compound & symmetry & case & theory & remark & result \\
\hline
TiVO₄ & P2₁2₁2₁ & - & HSEsol & - & magnetic moment 0.17 μB per atom \\
Y2Ir6B & Fm-3m & +1% biaxial strain in the (001) plane & HSE06 & - & volume per atom 15.3 Å³ per atom \\
In₄Ga₂AlP₇ & R3m & uniaxial ε_[11̄00] = +1%, ε_⊥ = 0 & r2SCAN & - & hole effective mass m_h* harmonically averaged over directions 0.228 m_0; E_strain 0.905 meV atom⁻¹; longitudinal stress in uniaxial tension (+) or compression (−) 1.315 GPa \\
Mg₃Cd₃S₄Se₂ & P3m1 & +1.5% (0001) biaxial strain & PBEsol & - & volume per atom 25.2 Å³ per atom \\
Cu₂RhCo₄Ni & P4/mmm & - & rVV10 & - & elastic constant C13 148.3 GPa; elastic constant C33 245.2 GPa; elastic constant C44 110.6 GPa; maximum atom-resolved spin moment 1.768 μ_B; atomic orbital magnetic moment (most magnetic element) 0.115 μ_B; polycrystalline Poisson's ratio ν (Hill average) 0.331 \\
Ba₂PtCu & P2₁/m & - & PBEsol & without LO-TO splitting & highest optical phonon frequency at Γ 145 1/cm \\
MgGaSbS & R3m & - & HSE06 & - & computed bandgap energy 1.50 eV \\
silicon tetrahydride & I4̄3m & -0.8% (111) biaxial strain & HSE06+D3 & doubtful: two programs disagree under rVV10 & volume per atom 13.9 Å³ per atom \\
AlGeTaO6 & P42nm & +1% uniaxial strain along [001] & PBEsol & - & electron band mass 0.70 m_0 \\
Al₂B₃P₄As & R3m & - & SCAN & - & electron band mass 0.40 m_0 \\
Ga₃Al₅N₇P & P3m1 & - & revPBE0 & doubtful: the run may have ended in a false, metastable or unconverged electronic or spin state & computed lowest direct bandgap 0.737 eV \\
K2PdZn2Cl8 & C2/m & - & r2SCAN & doubtful: it relaxed to a cell whose proportions differ from the given one's by over 8%; without LO-TO splitting & highest optical phonon frequency at Γ 388 1/cm \\
LiSn₂Cl₅ & P1 & +3% (001) biaxial strain & r2SCAN-L & - & computed bandgap energy 2.58 eV \\
Ba2BiAsO6 & R-3 & on the lattice of Ba2BiSbO6 & LDA (VWN) & - & computed bandgap energy 1.33 eV \\
Mo2Ir3Co3 & Pm & +1% uniaxial strain along [100] & PBEsol & - & volume per atom 12.9 Å³ per atom \\
Ag₂CdSiS₃Te & Cm & +0.8% (001) biaxial strain & r2SCAN & - & hole effective mass m_h* harmonically averaged over directions 0.776 m_0; E_strain 0.465 meV atom⁻¹; average in-plane stress (tensile positive) 0.423 GPa \\